Calculated properties

| Crystal | Space group | Case | Method | Remark | Ionization potential (IP) [eV] | experimental value |
|---|---|---|---|---|---|---|
| elpasolite Cs2KScCl6 | Fm-3m | (110) surface, 11.7 Å film | PBE | - | 6.59 | - |
| (100)-oriented Zr2O2STe surface | #4 | 17.4 Å film | PBE | - | 5.23 | - |
| InGaSSe | R3m | sheet, 1 layer | PBE+D3(BJ) | doubtful | 5.91 | - |
| (010)-oriented Ca4PAsI2 surface | #12 | 6.5 Å film | LDA | - | 3.29 | - |
| CdGeBr6 | - | two-dimensional crystal | PBEsol | - | 6.92 | - |
| (11-20)-oriented α-germanium telluride surface | #160 | 4.2 Å film | PBE | - | 4.60 | - |
| (11-20)-oriented AlGaScN3 surface | #156 | 7.6 Å film | PBE | - | 4.12 | - |
| (110)-oriented beta-cristobalite silica surface | #122 | 8.9 Å film | PBE+D4 | - | 8.41 | SiO2 (amorphous): ionisation energy 9.4 eV |
| InGaAsSb | P3m1 | (11-20) surface, 4.4 Å film | PBE | - | 5.19 | - |
| Mo2W2Te5Se3 | - | two-dimensional crystal | HSE06@PBE | doubtful | 5.02 | - |
| (110)-oriented cubic gallium antimonide surface | - | 4.4 Å film | PW91 | - | 4.74 | ionisation energy 4.79 eV (single crystal, (110) face, 1x1 surface) |
| BiSb3Se2Te4 | #8 | two-dimensional crystal, 2 layers | PBE+D3(BJ) | - | 4.79 | - |
| (11-20)-oriented Cd3Se2Te surface | #156 | 6.7 Å film | PBE | - | 5.52 | - |
| wurtzite MgTe | P63mc | (11-20) surface, 9.2 Å film | r²SCAN+D4 | - | 6.20 | - |
| BP | P63/mmc | sheet, 2 layers | vdW-DF-cx | - | 5.30 | - |
| (11-20)-oriented Cd5S4Se surface | #160 | 4.2 Å film | PBEsol | - | 5.91 | - |
| HfSe2 | - | Ti substituting for Hf in a sheet, 1 in 12 | HSE06 | - | 5.90 | - |
| BeLiAs | - | film, in (100) orientation,, about 9 Å thick (on the ordered crystal's own axes), with Ag for the outermost Li | HSE06@PBE | - | 4.83 | - |
| SnGeSi | Ima2 | (100) surface, 8.2 Å film, hydrogen-capped | PBE | - | 4.52 | - |
| (010)-oriented Bi3SbS2Te4 surface | #8 | 6.3 Å film | PBE+D4 | - | 4.85 | - |
| BiSbSe3 | R3m | sheet, 1 layer | r²SCAN+rVV10 | doubtful | 5.83 | - |
| Ga2TeSe | #186 | two-dimensional crystal, 4 layers | PBE+D3(BJ) | doubtful | 5.40 | - |
| (100)-oriented SnSiO4 surface | #31 | 8.9 Å film | HSE06@PBE | - | 7.77 | - |
| (001)-oriented hafnium oxide surface | #61 | 15.2 Å film | PBE0@PBE | - | 8.81 | - |
| AlAs | - | (10-10) film, about 14 Å thick, with Sb for the outermost As | PBE | - | 4.25 | - |
| sodium selenide | - | film, in (110) orientation,, about 10 Å thick, with Ag for the outermost Na | HSE06@PBE | - | 6.17 | - |
| (11-20)-oriented Zn2BeSSe2 surface | #156 | 9.5 Å film | r²SCAN+D4 | - | 6.03 | - |
| (10-10)-oriented K2Sb2HfS6 surface | #147 | 17.6 Å film | B3LYP+D3(BJ) | - | 4.77 | - |
| rutile GeO2 | P42/mnm | (110) surface, 15.7 Å film | PBEsol+D3(BJ) | - | 7.76 | - |
| (11-20)-oriented cesium hexafluorobismuthate surface | #148 | 8.0 Å film | PBE | - | 9.70 | - |
| (11-20)-oriented magnesium germanium nitride surface | #156 | 6.5 Å film | PBE+D3(BJ) | - | 4.86 | - |
| (010)-oriented SiSn surface | #44 | 6.3 Å film, hydrogen-capped | LDA | - | 4.35 | - |